Ag6AuBi in P-6m2, #187 by DFT-r2SCAN → real permittivity ε′ at 633 nm -18, imaginary part of the dielectric function at 633 nm 14
Pt3Ga2Ge in P21/m by DFT-r2SCAN → real permittivity ε′ at 633 nm -0.89, imaginary part of the dielectric function at 633 nm 22
Dy4PdGa12 in Im-3m, #229 by DFT-r2SCAN → real permittivity ε′ at 633 nm -4.3, imaginary part of the dielectric function at 633 nm 28
MgPt6Sb in Fm-3m by DFT-r2SCAN → real permittivity ε′ at 633 nm 12, imaginary part of the dielectric function at 633 nm 27
Mg2PdPt in Cmmm by DFT-r2SCAN → real permittivity ε′ at 633 nm -10, imaginary part of the dielectric function at 633 nm 14
Ca3Rh2Ag in P4/mmm, #123 by DFT-r2SCAN → real permittivity ε′ at 633 nm -10, imaginary part of the dielectric function at 633 nm 11
Zr2PdZn16 in R3m, #160 by DFT-r2SCAN → real permittivity ε′ at 633 nm 0.86, imaginary part of the dielectric function at 633 nm 20
BaZnGa6 in P4/mmm, #123 by DFT-r2SCAN → real permittivity ε′ at 633 nm -3.6, imaginary part of the dielectric function at 633 nm 22